Within LDA, α-MnSO4 is found to have a theoretical least direct gap of 1.73 eV.